* the third transition state in the aqueous cleavage of the Si-N bond of Si(OH)2F-NHSiH3 (a cluster model of silicon nitride) by acid hydrolysis with H3O⁺, 3 further explicit waters, etchant at 1 mol/L, associative path; at this point: Si-N breaks: B3LYP-D4/C-PCM Si–N distance to the leaving group 2.683 Å, magnitude of the imaginary wavenumber 70 cm^-1
* the intermediate in the aqueous cleavage of the Si-N bond of Si(OSiH3)2(OH)-NHSiH3 (a cluster model of silicon oxynitride) by acid hydrolysis with H3O⁺, 3 further explicit waters, etchant at 1 mol/L, associative path; at this point: adduct: B3LYP-D4/C-PCM Si–N distance to the leaving group 1.954 Å